Simulation summary

At the r²SCAN+rVV10 shifted to the HSE06 gap level, NaTeCl6 [C2/m] shows a calculated blueshift of the absorption onset from the bandgap of 0.08 eV, an energy at which direct absorption first reaches 10 per micrometre of 0.97 eV, an α at 589 nm (direct transitions only) of 6.2 per μm and an ideal solar cell efficiency η (thickness L = 0.5 μm, direct absorption) of 15.6 %. According to r²SCAN shifted to the HSE06 gap, Ca3PuN4 [C2/m] has a calculated blueshift of the absorption onset from the bandgap of 0.90 eV, an energy at which direct absorption first reaches 10 per micrometre of 1.94 eV, an α at 589 nm (direct transitions only) of 3.4 per μm and an ideal solar cell efficiency η (thickness L = 0.5 μm, direct absorption) of 10.9 %. According to r²SCAN+U+rVV10 shifted to the HSE06 gap, Cl$_{7}$TeTi$_{3}$ [P3m1] has a calculated blueshift of the absorption onset from the bandgap of 0.10 eV, an energy at which direct absorption first reaches 10 per micrometre of 2.46 eV, an α at 589 nm (direct transitions only) of 0.00 per μm and an ideal solar cell efficiency η (thickness L = 0.5 μm, direct absorption) of 14.4 %. At the r²SCAN+rVV10 shifted to the HSE06 gap level, ClH$_{2}$I$_{3}$Np$_{2}$ [P3m1] shows a calculated blueshift of the absorption onset from the bandgap of 0.06 eV. According to r²SCAN+rVV10 shifted to the HSE06 gap, Au$_{2}$Cs$_{2}$PaTe$_{4}$ [C2/m] has a calculated blueshift of the absorption onset from the bandgap of 0.29 eV and an α at 589 nm (direct transitions only) of 0.31 per μm. At the r²SCAN+rVV10 shifted to the HSE06 gap level, Cs6Br5 [C2/m] shows a calculated blueshift of the absorption onset from the bandgap of 0.20 eV, an energy at which direct absorption first reaches 10 per micrometre of 0.89 eV, an α at 589 nm (direct transitions only) of 3.7 per μm and an ideal solar cell efficiency η (thickness L = 0.5 μm, direct absorption) of 12.9 %. According to r²SCAN+rVV10 shifted to the HSE06 gap, CsSSe$_{2}$V [P$\bar{1}$] has a calculated blueshift of the absorption onset from the bandgap of 0.16 eV, an energy at which direct absorption first reaches 10 per micrometre of 1.62 eV, an α at 589 nm (direct transitions only) of 6.6 per μm and an ideal solar cell efficiency η (thickness L = 0.5 μm, direct absorption) of 26.4 %. According to r²SCAN+U shifted to the HSE06 gap, Cr$_{3}$CuO$_{8}$ [C2/m] has a calculated blueshift of the absorption onset from the bandgap of 0.30 eV, an energy at which direct absorption first reaches 10 per micrometre of 1.17 eV, an α at 589 nm (direct transitions only) of 15 per μm and an ideal solar cell efficiency η (thickness L = 0.5 μm, direct absorption) of 18.8 %. At the r²SCAN+rVV10 shifted to the HSE06 gap level, CsFeLaS$_{3}$ [P2$_{1}$/m] shows a calculated blueshift of the absorption onset from the bandgap of 0.00 eV, an energy at which direct absorption first reaches 10 per micrometre of 2.37 eV, an α at 589 nm (direct transitions only) of 0.00 per μm and an ideal solar cell efficiency η (thickness L = 0.5 μm, direct absorption) of 10.1 %. At the r²SCAN+rVV10 shifted to the HSE06 gap level, CePu$_{2}$Rb$_{3}$S$_{6}$ [C2/m] shows a calculated blueshift of the absorption onset from the bandgap of 0.16 eV. At the r²SCAN+rVV10 shifted to the HSE06 gap level, Cs$_{6}$I$_{5}$ [C2/m] shows a calculated blueshift of the absorption onset from the bandgap of 0.17 eV, an energy at which direct absorption first reaches 10 per micrometre of 0.82 eV, an α at 589 nm (direct transitions only) of 1.9 per μm and an ideal solar cell efficiency η (thickness L = 0.5 μm, direct absorption) of 12.2 %. According to r²SCAN+U shifted to the HSE06 gap, zircon-type neodymium chromate(V) (remark: 4f levels left out) has a calculated blueshift of the absorption onset from the bandgap of 0.13 eV, an energy at which direct absorption first reaches 10 per micrometre of 4.25 eV, an α at 589 nm (direct transitions only) of 0.00 per μm and an ideal solar cell efficiency η (thickness L = 0.5 μm, direct absorption) of 7.5 %. At the r²SCAN+rVV10 shifted to the HSE06 gap level, LaRb$_{2}$Se$_{4}$U [P2/m] shows a calculated blueshift of the absorption onset from the bandgap of 0.03 eV, an energy at which direct absorption first reaches 10 per micrometre of 3.79 eV, an α at 589 nm (direct transitions only) of 5.8 per μm and an ideal solar cell efficiency η (thickness L = 0.5 μm, direct absorption) of 31.8 %. According to r²SCAN+rVV10 shifted to the HSE06 gap, CePuRb$_{2}$Se$_{4}$ [P2/m] has a calculated blueshift of the absorption onset from the bandgap of 0.02 eV, an energy at which direct absorption first reaches 10 per micrometre of 3.13 eV, an α at 589 nm (direct transitions only) of 0.00 per μm and an ideal solar cell efficiency η (thickness L = 0.5 μm, direct absorption) of 11.3 %. At the r²SCAN+rVV10 shifted to the HSE06 gap level, Cs3Ca2Cl6 [I4/mmm] shows a calculated blueshift of the absorption onset from the bandgap of 0.01 eV, an energy at which direct absorption first reaches 10 per micrometre of 1.63 eV, an α at 589 nm (direct transitions only) of 4.8 per μm and an ideal solar cell efficiency η (thickness L = 0.5 μm, direct absorption) of 23.1 %. According to r²SCAN shifted to the HSE06 gap, lithium iridate (Li$_{2}$IrO$_{3}$) [P$\bar{1}$] has a calculated blueshift of the absorption onset from the bandgap of 0.03 eV, an energy at which direct absorption first reaches 10 per micrometre of 2.08 eV, an α at 589 nm (direct transitions only) of 13 per μm and an ideal solar cell efficiency η (thickness L = 0.5 μm, direct absorption) of 28.8 %. According to r²SCAN+U shifted to the HSE06 gap, Cl$_{5}$CuKV [C2/c] has a calculated blueshift of the absorption onset from the bandgap of 0.02 eV, an energy at which direct absorption first reaches 10 per micrometre of 1.84 eV, an α at 589 nm (direct transitions only) of 40 per μm and an ideal solar cell efficiency η (thickness L = 0.5 μm, direct absorption) of 26.4 %. According to r²SCAN+rVV10 shifted to the HSE06 gap, CsTiSe2S [P-1] has a calculated blueshift of the absorption onset from the bandgap of 0.19 eV, an α at 589 nm (direct transitions only) of 6.4 per μm and an ideal solar cell efficiency η (thickness L = 0.5 μm, direct absorption) of 24.0 %. At the r²SCAN+rVV10 shifted to the HSE06 gap level, Ra2Te3 [P-1] shows a calculated blueshift of the absorption onset from the bandgap of 0.35 eV and an α at 589 nm (direct transitions only) of 3.4 per μm. At the r²SCAN+U+rVV10 shifted to the HSE06 gap level, InCrF3 [C2/m] shows a calculated blueshift of the absorption onset from the bandgap of 0.10 eV and an α at 589 nm (direct transitions only) of 38 per μm. According to r²SCAN shifted to the HSE06 gap, Ba$_{3}$BiHf$_{2}$O$_{9}$ [P$\bar{3}$m1] has a calculated blueshift of the absorption onset from the bandgap of 0.03 eV, an energy at which direct absorption first reaches 10 per micrometre of 1.30 eV, an α at 589 nm (direct transitions only) of 0.00 per μm and an ideal solar cell efficiency η (thickness L = 0.5 μm, direct absorption) of 6.5 %. At the r²SCAN shifted to the HSE06 gap level, BiCuS$_{3}$Sr [Cmcm] shows a calculated blueshift of the absorption onset from the bandgap of 0.24 eV and an ideal solar cell efficiency η (thickness L = 0.5 μm, direct absorption) of 11.5 %. According to r²SCAN shifted to the HSE06 gap, IrKO$_{6}$Ru [P312] has a calculated blueshift of the absorption onset from the bandgap of 0.08 eV and an α at 589 nm (direct transitions only) of 35 per μm. At the r²SCAN+rVV10 shifted to the HSE06 gap level, Tl3InO3 [P21/m] shows a calculated blueshift of the absorption onset from the bandgap of 0.62 eV and an ideal solar cell efficiency η (thickness L = 0.5 μm, direct absorption) of 13.9 %.